DFT results

AlZnSr₃ [Cmcm, No. 63] was studied in r²SCAN+rVV10, where its plasma frequency equals 2.52 eV, its rms Fermi velocity equals 3.59 ×10⁵ m/s, its resistivity times mean free path equals 32.1 ×10⁻¹⁶ Ω m², its lowest plasma frequency equals 2.40 eV, its highest plasma frequency equals 2.69 eV and its resistivity times mean free path along best axis equals 29.6 ×10⁻¹⁶ Ω m².
Within r²SCAN, Y4GaSeS2 [P2/m] is found to have a volume of 23 Å³ per atom.